Simulation summary

rev-vdW-DF2 predicts that the band of the antisymmetric Al-O stretch of O bonded to three Al and Hf (mixed with the symmetric Hf-O stretch of O bonded to three Al and Hf; Al-O stretch of O bonded to three Al and Hf; the higher in wavenumber of 2 such; one mode per cell) at the reacting site before the step HfCl3* → HfCl2* + Cl* (earlier: HfCl4 dissociates at its bond to Cl) on pristine (0001) facet of alpha-Al2O3 (1.4 nm² cell) (remark: not checked against measurements; other bonds also changed, which the equation doesn't show) has an IR intensity per cell from the dynamic dipole normal to the surface of 39 km/mol.

rev-vdW-DF2 gives oxygen interstitial in the subsurface region of Ru(10-10) (the most weakly bound atom of an adsorbed layer of 4.3 O atoms/nm² (3 per cell), with the others left on the surface, most stable site up to 2.15 Å deep) an O vibrational frequency (lowest of three modes, frozen lattice) of 297 cm^-1, an O vibrational frequency (second highest of three modes, frozen lattice) of 380 cm^-1 and a highest of three vibrational eigenfrequencies with only the O atom free to move of 588 cm^-1.

DFT-PBEsol gives one niobium atom adsorbed on a 1T-phase HfS2 monolayer (remark: the same calculation in r2SCAN+rVV10 missed its lab check on barriers) a surface migration energy by the hopping mechanism, easiest direction of 1.407 eV.

optB88-vdW//rev-vdW-DF2 gives the reaction Ni(Me-amd)* + H* → Ni* + HMe-amd* on Ni/Si-terminated NiSi(010) (axes b < a < c) (HMe-amd: N,N'-dimethylacetamidine, Me-amd: N,N'-dimethylacetamidinate) (remark: this method puts whole depositions too far uphill) an energy change of the surface reaction, each species adsorbed on its own of 0.25 eV.

r²SCAN+rVV10//rev-vdW-DF2 predicts that Si3H8* → SiH3SiH2SiH2* + H* on I-precovered, Si-terminated TaSi2(10-12) (6.5 I/nm²) (1.53 nm² cell) (remark: the same calculation in rev-vdW-DF2 missed its lab check on clean surfaces' barriers; the surface itself rearranges; an adsorbed state may be short-lived; the search may have missed a lower arrangement of the layer; the barrier may be far too high, as the top wasn't joined to the reactant; no saddle, as the path falls straight to the products; further bonds break past the saddle) has a height of the proposed path's energy maximum above the individually adsorbed products of 0.87 eV.

harmonic transition-state theory on rev-vdW-DF2 predicts that the elementary step Rh(CH2CHCH2)3* + O* ⟶ Rh(CH2CHCH2)2(CH2CHCH)* + OH* on O-precovered Rh(211) at 7.9 O per nm² (1.78 nm² cell) (remark: this method missed its lab check on clean surfaces' barriers; the layer rearranges into a higher form than its reference, and a lower one may exist; the barrier may be far too high, as the path may not begin at the reactant's lowest pose; may be too fast, as any rise to the separated fragments isn't counted) has a log10 of the forward rate constant in site⁻¹ s⁻¹ at 200 °C and unit coverages of -0.1, a log10 of the forward rate constant in site⁻¹ s⁻¹ at 300 °C and unit coverages of 2.2 and a log10 of the forward rate constant in site⁻¹ s⁻¹ at 400 °C and unit coverages of 3.8.

rev-vdW-DF2 gives the reaction Ni(dmap)2* → Ni(CH3N(CH3)CH2C(CH3)O)(dmap)* + H* on Al/Ni-terminated NiAl(110) precovered with 7.3 CH3 per nm² (1.64 nm² cell, dmap: 1-dimethylamino-2-propoxide) (remark: this method missed its lab check on clean surfaces' barriers) an activation energy from the adsorbed reactant of 1.39 eV and an energy of the activated complex relative to the reactant in the gas phase of 0.59 eV.

r²SCAN molecular dynamics predicts that the recoil ejection of H from the surface of H-terminated Ge(100)-(2×1) (one H per dimer atom) (kick along the outward normal to the H atom, which has 1 H-Ge bond to the surface and is outermost, 1.28 nm² cell at 0 K, one trajectory after a recoil of 3.311 eV) has a height gained by the hydrogen atom after 2.26 fs of 0.53 Å, a height gained by the hydrogen atom after 5.24 fs of 1.05 Å, a height gained by the hydrogen atom after 9.65 fs of 1.56 Å and a height gained by the hydrogen atom after 15.81 fs of 2.06 Å.

r²SCAN+rVV10 predicts that the ligand transfer F* + GeCl4 → Cl* + GeFCl3, which hands Cl to a top Ga atom (originally bonded to 5 F) on 5-fold site on the GaF3(01-12) surface (2.01 nm² cell) has a zero-point vibrational energy correction to the barrier from the adsorbed state of 0.00 eV, a zero-point correction to the apparent activation barrier, measured from the separated reactants of 0.02 eV and a ZPE contribution to the adsorption energy of the unreacted adsorbed state of 0.02 eV.

DFT-r2SCAN predicts that MgZnO2 (space group 26, Pmc2₁) with an Mo concentration of 6.6×10²⁰ cm⁻³ on Zn sites (3.12% of them) (ordered alloy, periodic array of neutral dopants, at the undoped r2SCAN lattice, site symmetry 1) (remark: not checked against measurements; another form is close in energy, and other methods may prefer it) has an interatomic distance from Mo averaged over its first nearest neighbors (1NN) of 2.062 Å, a minimum nearest-neighbor bond length d_min of Mo of 1.998 Å, a d_max(Mo–NN) of 2.124 Å, a Mo off-center displacement of 0.41 Å, a total moment μ_tot per dopant of 2.99 μB and a mean radius R_1 of the replaced atom's first coordination shell in the dopant-free host of 1.982 Å.

DFT-PBEsol gives Sb_Ag at the 1/2⟨110⟩ edge dislocation in elemental silver (Ag) in Fm-3m, #225 (Burgers vector 1/2⟨110⟩, line along ⟨112⟩, glide plane (111), one defect per 9.9 Å of line) (remark: the same calculation in r2SCAN missed its lab check) a dislocation binding energy E_b (E_b > 0 means attraction) of 0.21 eV.

DFT-HSE06 gives Fe on Ga's site next to interstitial N in wurtzite GaN in P63mc (charge +1, spin 5/2, about C1 symmetry, nucleus: Ga with 4 N at 1.89 to 1.91 Å, 3.63 Å from the atom with the most spin) (remark: a state with opposed spins is lower; not HSE06's ground state; the isotropic part lacks core polarization) an isotropic hyperfine parameter a(⁶⁹Ga) of -10.7 MHz and a ⁶⁹Ga anisotropic hyperfine parameter b (A∥ = a + 2b) of -1.71 MHz.